Simulation summary

gaseous SiClBr, name: bromochlorosilylene
functional: ωB97M-V//ωB97X-D3(BJ)
ΔE for cation relaxation from the neutral equilibrium structure: -0.42 eV
energy of the optimised anion relative to the vertically formed anion: -0.27 eV